formula & system & theory & remark & average defect-induced change in the initial-state O 1s binding energy of the same atoms [eV] \\
\hline
amorphous InGaZnO4 & 12 non-hydroxyl O atoms (those within 4 Å of the defect) at interstitial H (charge +1; as a hydroxyl; nearest metals In at 2.6 Å, In at 2.7 Å, Ga at 3.0 Å, Ga at 3.0 Å and Zn at 3.4 Å) & r2SCAN & not checked against measurements; a learned potential made the glass; without the cell's charged background, about 0.2 eV higher per unit of positive charge & -0.04 \\